First-principles data

1. Au2CuGa in Fm-3m: PBEsol+D3 average DOS within approximately ±0.2 eV of the Fermi level 0.284 states/eV per atom, mean Fermi velocity ⟨vF⟩ 11.94 10⁵ m/s
2. ordered CuIn0.25Ga0.25Al0.5S2 in Amm2, +2% uniaxial strain along [100]: GLLB-SC calculated minimum direct band gap 1.989 eV
3. V8Zn in I4/mmm: GGA-PBEsol mean atomic volume 13 Å³ per atom
4. Pb3ZnSe3Te in Pm: r²SCAN direction-averaged hole mass mh (harmonic mean) 0.661 m0
5. ScPt2Hg in P4/mmm: r²SCAN bulk modulus 164 GPa
6. ordered PtGeTe0.5Se0.5 in P21, +2% uniaxial strain along [010]: GGA-PBEsol (remark: doubtful: the gap is so narrow that the bands may be crossed or inverted) calculated minimum direct band gap 0.656 eV
7. YRu3AlP in P-6m2: vdW-DF-C09 (remark: doubtful) average DOS within approximately ±0.2 eV of the Fermi level 0.897 states/eV per atom
8. MnOs6Al5 in Cmmm: SCAN+rVV10 net spin moment 0.2 Bohr magnetons per atom